orthorhombic ZrP<sub>2</sub>O<sub>7</sub> (Pnnm) by r2SCAN+rVV10 -> formation energy -2.86 eV atom⁻¹